| formula | symmetry | method | remark | energy of mixing from CaCoAuGe2 and CaCoAgGe2 in the I-4m2 structure [meV/atom] |
|---|---|---|---|---|
| AuAgCo2Ca2Ge4 | C222 | HSE06 | not the ground state; doubtful | -0.475 |